Computed values

Formula & Symmetry & Case & Functional & Lowest phonon frequency at 1.4% shear strain (small-supercell wavevectors, translational modes excluded, negative if imaginary) [THz] \\
\hline
tetragonal TiO2 & P4_2/mnm & rutile-type, (001)[010] shear, all other stress components relaxed & r²SCAN & 1.49 \\